the Cs–Bi pair (neutral atoms, isolated) (lowest electronic state found, classical scattering by the repulsive part of the potential, by centre-of-mass energy) was studied in scalar-relativistic r2SCAN (remark: not checked against measurements), where its σMT(E = 100 eV) equals 6.71 Å², its σMT(E = 300 eV) equals 4.24 Å², its σMT(E = 1000 eV) equals 2.42 Å² and its σMT(E = 3000 eV) equals 1.34 Å². an isolated pair of neutral Li and Fe atoms (lowest electronic state found, classical scattering by the repulsive part of the potential, by centre-of-mass energy) was studied in scalar-relativistic LDA (remark: not checked against measurements), where its σMT(E = 100 eV) equals 1.42 Å², its σMT(E = 300 eV) equals 0.722 Å², its σMT(E = 1000 eV) equals 0.297 Å² and its σMT(E = 3000 eV) equals 0.113 Å². the Pt–Au pair (neutral atoms, isolated) (lowest electronic state found, classical scattering by the repulsive part of the potential, by centre-of-mass energy) was studied in scalar-relativistic MP2 (remark: not checked against measurements), where its σMT(E = 100 eV) equals 5.77 Å² and its σMT(E = 300 eV) equals 3.87 Å². the Al–Hg pair (neutral atoms, isolated) (lowest electronic state found, classical scattering by the repulsive part of the potential, by centre-of-mass energy) was studied in scalar-relativistic ωB97M-V (remark: not checked against measurements), where its σMT(E = 100 eV) equals 4.10 Å², its σMT(E = 300 eV) equals 2.52 Å², its σMT(E = 1000 eV) equals 1.30 Å² and its σMT(E = 3000 eV) equals 0.652 Å². Within scalar-relativistic PBE0, the Na–Pd pair (neutral atoms, isolated) (lowest electronic state found, classical scattering by the repulsive part of the potential, by centre-of-mass energy) (remark: not checked against measurements) is found to have a σMT(E = 100 eV) of 3.41 Å², a σMT(E = 300 eV) of 2.01 Å², a σMT(E = 1000 eV) of 0.999 Å² and a σMT(E = 3000 eV) of 0.473 Å². Within scalar-relativistic CCSD(T), the P–Cl pair (neutral atoms, isolated) (lowest electronic state found, classical scattering by the repulsive part of the potential, by centre-of-mass energy) (remark: not checked against measurements) is found to have a σMT(E = 100 eV) of 3.24 Å², a σMT(E = 300 eV) of 1.77 Å², a σMT(E = 1000 eV) of 0.772 Å² and a σMT(E = 3000 eV) of 0.326 Å². Within scalar-relativistic LDA, an isolated pair of neutral Cr and Rh atoms (lowest electronic state found, classical scattering by the repulsive part of the potential, by centre-of-mass energy) (remark: not checked against measurements) is found to have a σMT(E = 100 eV) of 3.61 Å², a σMT(E = 300 eV) of 2.36 Å², a σMT(E = 1000 eV) of 1.36 Å² and a σMT(E = 3000 eV) of 0.714 Å². the Li–V pair (neutral atoms, isolated) (lowest electronic state found, classical scattering by the repulsive part of the potential, by centre-of-mass energy) was studied in scalar-relativistic MP2 (remark: not checked against measurements; less sure, as one determinant describes the pair poorly), where its σMT(E = 100 eV) equals 1.55 Å², its σMT(E = 300 eV) equals 0.740 Å², its σMT(E = 1000 eV) equals 0.295 Å² and its σMT(E = 3000 eV) equals 0.106 Å². Within scalar-relativistic r2SCAN, an isolated pair of neutral P and Cs atoms (lowest electronic state found, classical scattering by the repulsive part of the potential, by centre-of-mass energy) (remark: not checked against measurements) is found to have a σMT(E = 100 eV) of 4.73 Å², a σMT(E = 300 eV) of 2.75 Å², a σMT(E = 1000 eV) of 1.34 Å² and a σMT(E = 3000 eV) of 0.634 Å². Within scalar-relativistic Hartree-Fock, an isolated pair of neutral Si and K atoms (lowest electronic state found, classical scattering by the repulsive part of the potential, by centre-of-mass energy) (remark: not checked against measurements) is found to have a σMT(E = 100 eV) of 3.48 Å², a σMT(E = 300 eV) of 1.85 Å², a σMT(E = 1000 eV) of 0.785 Å² and a σMT(E = 3000 eV) of 0.335 Å². Within scalar-relativistic ωB97M-V, an isolated pair of neutral Si and W atoms (lowest electronic state found, classical scattering by the repulsive part of the potential, by centre-of-mass energy) (remark: not checked against measurements) is found to have a σMT(E = 100 eV) of 3.93 Å², a σMT(E = 300 eV) of 2.41 Å², a σMT(E = 1000 eV) of 1.25 Å² and a σMT(E = 3000 eV) of 0.637 Å². Within scalar-relativistic CCSD(T), an isolated pair of neutral Ar and Hf atoms (lowest electronic state found, classical scattering by the repulsive part of the potential, by centre-of-mass energy) (remark: not checked against measurements) is found to have a σMT(E = 100 eV) of 4.34 Å², a σMT(E = 300 eV) of 2.60 Å² and a σMT(E = 1000 eV) of 1.37 Å². Within scalar-relativistic PBE0, the B–Sc pair (neutral atoms, isolated) (lowest electronic state found, classical scattering by the repulsive part of the potential, by centre-of-mass energy) (remark: not checked against measurements) is found to have a σMT(E = 100 eV) of 1.88 Å², a σMT(E = 300 eV) of 1.02 Å², a σMT(E = 1000 eV) of 0.414 Å² and a σMT(E = 3000 eV) of 0.159 Å². the Cu–Nb pair (neutral atoms, isolated) (lowest electronic state found, classical scattering by the repulsive part of the potential, by centre-of-mass energy) was studied in scalar-relativistic CCSD(T) (remark: not checked against measurements; less sure, as one determinant describes the pair poorly), where its σMT(E = 100 eV) equals 3.85 Å², its σMT(E = 300 eV) equals 2.43 Å², its σMT(E = 1000 eV) equals 1.38 Å² and its σMT(E = 3000 eV) equals 0.742 Å². the Fe–Zr pair (neutral atoms, isolated) (lowest electronic state found, classical scattering by the repulsive part of the potential, by centre-of-mass energy) was studied in scalar-relativistic r2SCAN (remark: not checked against measurements), where its σMT(E = 100 eV) equals 3.50 Å², its σMT(E = 300 eV) equals 2.31 Å², its σMT(E = 1000 eV) equals 1.34 Å² and its σMT(E = 3000 eV) equals 0.698 Å². an isolated pair of neutral Co and Lu atoms (lowest electronic state found, classical scattering by the repulsive part of the potential, by centre-of-mass energy) was studied in scalar-relativistic PBE0 (remark: not checked against measurements), where its σMT(E = 100 eV) equals 3.82 Å², its σMT(E = 300 eV) equals 2.54 Å², its σMT(E = 1000 eV) equals 1.51 Å² and its σMT(E = 3000 eV) equals 0.843 Å². an isolated pair of neutral K and Mn atoms (lowest electronic state found, classical scattering by the repulsive part of the potential, by centre-of-mass energy) was studied in scalar-relativistic Hartree-Fock (remark: not checked against measurements), where its σMT(E = 100 eV) equals 3.41 Å², its σMT(E = 300 eV) equals 1.88 Å², its σMT(E = 1000 eV) equals 0.966 Å² and its σMT(E = 3000 eV) equals 0.454 Å². Within scalar-relativistic Hartree-Fock, an isolated pair of neutral Zn and Lu atoms (lowest electronic state found, classical scattering by the repulsive part of the potential, by centre-of-mass energy) (remark: not checked against measurements) is found to have a σMT(E = 100 eV) of 4.36 Å², a σMT(E = 300 eV) of 2.75 Å², a σMT(E = 1000 eV) of 1.58 Å² and a σMT(E = 3000 eV) of 0.889 Å². the As–Tl pair (neutral atoms, isolated) (lowest electronic state found, classical scattering by the repulsive part of the potential, by centre-of-mass energy) was studied in scalar-relativistic MP2 (remark: not checked against measurements), where its σMT(E = 100 eV) equals 4.90 Å² and its σMT(E = 300 eV) equals 3.22 Å². Within scalar-relativistic PBE0, an isolated pair of neutral Mg and K atoms (lowest electronic state found, classical scattering by the repulsive part of the potential, by centre-of-mass energy) (remark: not checked against measurements) is found to have a σMT(E = 100 eV) of 3.22 Å², a σMT(E = 300 eV) of 1.61 Å², a σMT(E = 1000 eV) of 0.716 Å² and a σMT(E = 3000 eV) of 0.296 Å². the O–V pair (neutral atoms, isolated) (lowest electronic state found, classical scattering by the repulsive part of the potential, by centre-of-mass energy) was studied in scalar-relativistic PBE0 (remark: not checked against measurements), where its σMT(E = 100 eV) equals 1.95 Å², its σMT(E = 300 eV) equals 1.18 Å², its σMT(E = 1000 eV) equals 0.576 Å² and its σMT(E = 3000 eV) equals 0.237 Å². the Ar–Ga pair (neutral atoms, isolated) (lowest electronic state found, classical scattering by the repulsive part of the potential, by centre-of-mass energy) was studied in scalar-relativistic MP2 (remark: not checked against measurements), where its σMT(E = 100 eV) equals 3.58 Å², its σMT(E = 300 eV) equals 2.03 Å² and its σMT(E = 1000 eV) equals 1.03 Å². Within scalar-relativistic MP2, an isolated pair of neutral Ni and Os atoms (lowest electronic state found, classical scattering by the repulsive part of the potential, by centre-of-mass energy) (remark: not checked against measurements; less sure, as one determinant describes the pair poorly; far from CCSD(T), as second order isn't enough) is found to have a σMT(E = 100 eV) of 4.05 Å². an isolated pair of neutral Ar and Os atoms (lowest electronic state found, classical scattering by the repulsive part of the potential, by centre-of-mass energy) was studied in scalar-relativistic CCSD(T) (remark: not checked against measurements), where its σMT(E = 100 eV) equals 4.18 Å², its σMT(E = 300 eV) equals 2.63 Å² and its σMT(E = 1000 eV) equals 1.43 Å². the N–Se pair (neutral atoms, isolated) (lowest electronic state found, classical scattering by the repulsive part of the potential, by centre-of-mass energy) was studied in scalar-relativistic MP2 (remark: not checked against measurements; less sure, as one determinant describes the pair poorly), where its σMT(E = 300 eV) equals 1.41 Å², its σMT(E = 1000 eV) equals 0.648 Å² and its σMT(E = 3000 eV) equals 0.284 Å². the Ni–Hg pair (neutral atoms, isolated) (lowest electronic state found, classical scattering by the repulsive part of the potential, by centre-of-mass energy) was studied in scalar-relativistic PBE0 (remark: not checked against measurements), where its σMT(E = 100 eV) equals 4.62 Å², its σMT(E = 300 eV) equals 2.93 Å², its σMT(E = 1000 eV) equals 1.65 Å² and its σMT(E = 3000 eV) equals 0.926 Å². the He–Sc pair (neutral atoms, isolated) (lowest electronic state found, classical scattering by the repulsive part of the potential, by centre-of-mass energy) was studied in scalar-relativistic Hartree-Fock (remark: not checked against measurements), where its σMT(E = 100 eV) equals 1.30 Å², its σMT(E = 300 eV) equals 0.584 Å², its σMT(E = 1000 eV) equals 0.212 Å² and its σMT(E = 3000 eV) equals 0.0649 Å². the Cr–In pair (neutral atoms, isolated) (lowest electronic state found, classical scattering by the repulsive part of the potential, by centre-of-mass energy) was studied in scalar-relativistic r2SCAN (remark: not checked against measurements), where its σMT(E = 100 eV) equals 4.48 Å², its σMT(E = 300 eV) equals 2.68 Å², its σMT(E = 1000 eV) equals 1.42 Å² and its σMT(E = 3000 eV) equals 0.750 Å². the B–Tl pair (neutral atoms, isolated) (lowest electronic state found, classical scattering by the repulsive part of the potential, by centre-of-mass energy) was studied in scalar-relativistic Hartree-Fock (remark: not checked against measurements), where its σMT(E = 100 eV) equals 2.84 Å², its σMT(E = 300 eV) equals 1.63 Å², its σMT(E = 1000 eV) equals 0.789 Å² and its σMT(E = 3000 eV) equals 0.355 Å². an isolated pair of neutral Pd and Te atoms (lowest electronic state found, classical scattering by the repulsive part of the potential, by centre-of-mass energy) was studied in scalar-relativistic PBE0 (remark: not checked against measurements), where its σMT(E = 100 eV) equals 5.33 Å², its σMT(E = 300 eV) equals 3.52 Å², its σMT(E = 1000 eV) equals 1.98 Å² and its σMT(E = 3000 eV) equals 1.08 Å². the Be–Kr pair (neutral atoms, isolated) (lowest electronic state found, classical scattering by the repulsive part of the potential, by centre-of-mass energy) was studied in scalar-relativistic MP2 (remark: not checked against measurements), where its σMT(E = 100 eV) equals 2.37 Å², its σMT(E = 300 eV) equals 1.17 Å², its σMT(E = 1000 eV) equals 0.494 Å² and its σMT(E = 3000 eV) equals 0.187 Å². Within scalar-relativistic LDA, the La–Lu pair (neutral atoms, isolated) (lowest electronic state found, classical scattering by the repulsive part of the potential, by centre-of-mass energy) (remark: not checked against measurements) is found to have a σMT(E = 100 eV) of 5.50 Å², a σMT(E = 300 eV) of 3.60 Å², a σMT(E = 1000 eV) of 2.08 Å² and a σMT(E = 3000 eV) of 1.18 Å².